Calculated properties

Within r2SCAN+D3(BJ), wurtzite InSb is found to have a Debye characteristic temperature from elastic data of 202.4 K. Experiment gives InSb (F-43m) a Debye temperature of 203 K.
Ga3Sb2As (Imm2) was studied in PET-MAD-S 1.6 (machine-learned potential), where its Debye characteristic temperature from elastic data equals 273.4 K.
CSi5 (P3m1) was studied in DFT-PBE, where its Debye characteristic temperature from elastic data equals 642.4 K.
Within DFT-PBE, MgCdZnSe3 (P3m1) is found to have a Debye characteristic temperature from elastic data of 221.8 K.
monoclinic ZrO2 was studied in DFT-PBEsol, where its Debye characteristic temperature from elastic data equals 577.0 K.
Within DFT (LDA), RuFe (Pm-3m) is found to have a Debye characteristic temperature from elastic data of 426.0 K.
Within MACE-MPA-0+D3(BJ) (machine-learned potential), In3Al3AsSb5 (Pmm2) is found to have a Debye characteristic temperature from elastic data of 218.7 K.
Within PW91, L12 Pt3Fe (Pm-3m) (remark: not the ground state) is found to have a Debye characteristic temperature from elastic data of 281.6 K.
In3PSb2 (Imm2) was studied in PET-OMat-S (machine-learned potential), where its Debye characteristic temperature from elastic data equals 213.5 K.
Within vdW-DF-C09, Li2SbVO6 (R-3) is found to have a Debye characteristic temperature from elastic data of 691.7 K.
rock-salt BeSe was studied in PBEsol+D3, where its Debye characteristic temperature from elastic data equals 527.1 K.
Within DFT-PBEsol, Y3InN4 (Cmmm) is found to have a Debye characteristic temperature from elastic data of 550.5 K.
Within DFT-PBEsol, InAl2N3 (P3m1) is found to have a Debye characteristic temperature from elastic data of 607.8 K.
baddeleyite-type TiO2 (P21/c) was studied in DFT-PBEsol, where its Debye characteristic temperature from elastic data equals 734.5 K. Experimentally, TiO2 (phase not stated) has a Debye temperature of 758 K (approximate).
ordered InP0.5As0.5 (P3m1) was studied in PBEsol+D3(BJ), where its Debye characteristic temperature from elastic data equals 261.4 K.
AlB2-type TaB2 (P6/mmm) was studied in DFT-PBEsol, where its Debye characteristic temperature from elastic data equals 652.1 K. Experimentally, it has a Debye temperature of 452 K (calorimetric, low temperature, acoustic modes only convention, low-temperature heat capacity).